According to DFT-r2SCAN, WTa₃ in P4/mmm has an rms atomic displacement of tantalum per Cartesian direction at 298 K of 0.068 Å and an rms atomic displacement of tungsten per Cartesian direction at 298 K of 0.066 Å.
At the HSE06+SOC level, conduction electrons in MgAg₂GeTe₄ in I-42m shows a Seebeck coefficient at 600 K and a carrier concentration of 1e+18 cm⁻³ of -437 uV/K, a Seebeck coefficient at 600 K and a carrier concentration of 1e+19 cm⁻³ of -266 uV/K, a Seebeck coefficient at 600 K and a carrier concentration of 1e+20 cm⁻³ of -143 uV/K and a Seebeck coefficient at 600 K and a carrier concentration of 1e+21 cm⁻³ of -57 uV/K.
At the r²SCAN+SOC level, GaTi₃C₂ in P6₃/mmc (remark: The undoped crystal's own electrons and holes change the coefficient by 10 μV/K or more up to 10²¹ per cm³ at 300 K, up to 10²¹ at 600 K and up to 10²¹ at 900 K, and the second set's often at heavier doping and lower temperature too. Those values hang on the overlap, and on giving electrons and holes the same relaxation time. r2SCAN can close a real gap. HSE06 gives these bands no gap) shows a S_undoped(300 K) of 13 uV/K, a S_undoped(600 K) of 21 uV/K and a S_undoped(900 K) of 26 uV/K.
According to HSE06+SOC, conduction electrons in Ba₂CaP₂O₈ in C2/m has a Seebeck coefficient at 600 K and a carrier concentration of 1e+18 cm⁻³ of -533 uV/K, a Seebeck coefficient at 600 K and a carrier concentration of 1e+19 cm⁻³ of -336 uV/K, a Seebeck coefficient at 600 K and a carrier concentration of 1e+20 cm⁻³ of -155 uV/K and a Seebeck coefficient at 600 K and a carrier concentration of 1e+21 cm⁻³ of -45 uV/K.
According to r²SCAN and HSE06, Y3AlVS7 in P63 has a wavenumber ν̃ of the most intense IR line of 259 cm⁻¹, an IR intensity of the most intense mode of 1131 km/mol, a sum of IR intensities of 5717 km/mol and a max. polar LO freq. of 501 cm⁻¹.
At the r²SCAN+SOC level, Ti₃O₃N₂ in Cmcm shows a Seebeck coefficient along a at zero doping and T = 900 K of -550 uV/K, a b-axis Seebeck coefficient αb (undoped, T = 900 K) of 623 uV/K and a Sc (undoped, 900 K) of 568 uV/K.
According to DFT-r2SCAN, Al₂Ba₂O₅ in Imma has a spontaneous polarization Ps of 0.0 μC cm⁻².
According to DFT-r2SCAN, Sn₂Ag₃Ge₃P₆ in I-43m (calculated at 600 K) has a cubic anharmonicity of the forces at classical thermal amplitudes as a percentage of the harmonic term of 24, a percentage share of four-phonon interactions in the scattering of heat-conducting phonons of 23 and a percentage of lattice thermal conductivity from wave-like tunnelling of 39.